DFT results

the aqueous cleavage of the Ta-O bond of TaO(OH)2-OTaO(OH)2 (a cluster model of Ta2O5) by water (helped by NH3), 3 further explicit waters, etchant at 1 mol/L, hydrolysis / ωB97M-V/SMD//B3LYP-D4 (remark: this method missed its lab check; no saddle was found, so a constrained structure stands in for it; includes the metal's uptake of water; the metal may hold too few waters; forms with a further bridge, which can be much lower, were left out) / ΔE_elec(TS, Ta–O cleavage) vs. separated reactants: -134.8 kJ/mol
aqueous oxidation of the Ge-Ge bond of GeH-Ge at a corner of a ten-atom cage cut from germanium and capped with H, as on a (111) face (a cluster model of germanium) by H2O2, 3 extra explicit waters, c(etchant) = 1 mol/L, oxidation in one step / ωB97M-V/SMD//B3LYP-D4 (remark: this method missed its lab check; probably too high, as this functional overestimates saddles with a long O-O bond) / electronic energy of the transition state relative to the separated reactants (2 Ge-O bonds form, Ge-Ge breaks, O-O breaks and 4 H transfers): 126.6 kJ/mol